First-principles data

Compound & Symmetry & Case & Theory & Remark & Result \\
\hline
SiC & F-43m & slip by 1/6[11-2] on (111), in the glide set, under 3% compressive strain along the plane's normal, counting the work against that constant stress & PBEsol on r2SCAN geometries & not checked against measurements & γus (normal relaxation only) 3163 mJ/m²; GSFE at full slip (normal relaxation only) 23.1 mJ/m² \\
H-passivated Ge(100)-2×1 surface with H–Ge–Ge–H dimers & - & ordered monolayer of the alkyne C14H26 (Ge-H* + R-C≡CH → Ge-CH=CHR*, R = dodecyl), molecular coverage 3.13 nm⁻², 1 per periodic cell & optB88-vdW on rev-vdW-DF2 geometries & not checked against measurements & average reaction energy per adsorbate (uncoated surface and gas as reference, negative = favourable) -3.26 eV \\
Ru self-diffusion along the coincidence interface of Ru(0001) with N-terminated WC-type TaN(0001) & - & near-coincidence 16:13 cell, rotated through 13.9°, TaN layer under 2.2% and 2.2% in-plane strain & DFT-PBEsol & the same calculation in r2SCAN missed its lab check; an idealized interface & activation energy for Ru vacancy migration along [2-1-10] 2.05 eV; activation energy for Ru vacancy migration along [01-10] 2.05 eV; Ru SIA migration energy along [2-1-10] 1.31 eV; Ru SIA migration energy along [01-10] 1.31 eV \\
O interstitial in 1:3:6 (In:Ga:Zn) amorphous In-Ga-Zn oxide & - & at a site where it rests at charge 0 as a peroxide ion, with O bonded to Ga at 1.94 Å, Ga at 1.97 Å, Zn at 2.35 Å, and O bonded to Zn at 2.06 Å, Zn at 2.32 Å, Zn at 2.49 Å & HSE06 (relaxed in HSE06) & a learned potential made the glass; not checked against measurements, and a related check on crystals missed; the RPA puts such levels lower in energy; one site in one model & transition level ε(0/-2) measured down from the CBM 1.45 eV \\
pyrite-type PtP2 & Pa-3, no. 205 & - & optB88-vdW//rev-vdW-DF2 & not checked against measurements & ΔEf (from solid Pt and black phosphorus) -0.7 eV atom⁻¹ \\
wurtzite AlN containing 41.7 at.% indium relative to total cations & - & fully relaxed, single Al28In20N48 SQS, single domain & DFT (LDA) & not checked against measurements & elastic stiffness coefficient c11 (Voigt notation) 307 GPa; elastic stiffness coefficient c12 (Voigt notation) 129 GPa; elastic stiffness coefficient c13 (Voigt notation) 107 GPa; elastic stiffness coefficient c33 (Voigt notation) 320 GPa; elastic stiffness coefficient c44 (Voigt notation) 79 GPa \\
gas-phase dissociation MoO2EtCl → MoO2Cl + C2H5 & - & - & PBE0-D3(BJ)//ωB97X-D3(BJ) & not checked against measurements & bond cleavage energy at 0 K 2.81 eV \\
the reaction CH3NC(CH3)(O)NCH3* → CH3NC(CH3)O* + CH3N* on Ni(111) & - & - & RPBE//rev-vdW-DF2 & - & forward barrier Ea,fwd, referenced to the adsorbed reactant 0.26 eV \\